DFT results

compound & symmetry & case & method & remark & result \\
\hline
NaMnO$_{4}$ & P2$_{1}$/c, no. 14 & Fe-for-Mn substitution (Fe$_{Mn}$), 1 of 4 replaced & r2SCAN+rVV10 & - & substitution energy 2.95 eV \\
CoNi$_{3}$Cu$_{2}$(110) surface & P4mm, no. 99 & d$_{slab}$ = 5.2 Å & HSE06 & doubtful: the cells may be in different spin or electronic states, so their differences needn't come from the stated change & work function 4.18 eV \\
YPd$_{2}$Si(10-10) surface & P6$_{3}$/mmc, no. 194 & d$_{slab}$ = 11.0 Å & PBEsol & - & surface energy 1.84 J/m2 \\
BaSbAsO6 & P312 & - & BEEF-vdW & - & calculated smallest direct gap 3.511 eV \\
Co$_{5}$Al$_{6}$ & C2/m, no. 12 & Pt-for-Co substitution (Pt$_{Co}$) (14-fold site), 1 of 15 replaced & optB86b-vdW & doubtful: it includes the strain energy of another functional's geometry & substitution energy -0.58 eV \\
Sc$_{2}$Pt$_{9}$Zn & P4/mmm, no. 123 & - & WC & - & density of states within about 0.4 eV of the Fermi level 0.677 states/eV per atom \\
Ti$_{3}$TaMn$_{2}$(110) surface & P4/mmm, no. 123 & d$_{slab}$ = 8.4 Å & PBEsol & - & density of states within about 0.2 eV of the Fermi level 1.104 states/eV per atom \\
HfTa$_{5}$C$_{6}$ & P4/mmm, no. 123 & B-for-C substitution (B$_{C}$) (site 3 of 4), 1 of 24 replaced & PBEsol & - & density of states within about 0.4 eV of the Fermi level 0.296 states/eV per atom \\
Li$_{2}$MnTeO$_{6}$ & C2, no. 5 & neutral Li vacancy defect (Vac$_{Li}$) (6-fold site), supercell of 30 atoms & r2SCAN & - & net spin moment of the cell 8 μB; largest spin moment on one atom 2.559 μB \\
Pb$_{3}$Cd$_{5}$S$_{6}$Te$_{2}$ & Cm, no. 8 & As-for-S substitution (As$_{S}$) (site 2 of 6), 1 of 12 replaced & HSE06 & doubtful: it includes the strain energy of another functional's geometry & substitution energy 2.14 eV \\
La$_{2}$TiIr$_{3}$Si$_{4}$ & P-4m2, no. 115 & - & SOGGA & - & density of states within about 0.4 eV of the Fermi level 0.657 states/eV per atom \\
MnAu$_{5}$In & P4/mmm, no. 123 & Sn-for-In substitution (Sn$_{In}$), 1 of 4 replaced & HISS & - & density of states within about 0.4 eV of the Fermi level 0.268 states/eV per atom; spin polarisation near the Fermi level -7.43 %; net spin moment of the cell 19.24 μB; largest spin moment on one atom 4.683 μB \\